First-principles data

Q: What does LDA give for the Li$_{2}$O(001) surface in P4$_{2}$/mnm (4.6 Å film)?
A: The E$_{vac}$ − E$_{VBM}$ is 5.0 eV.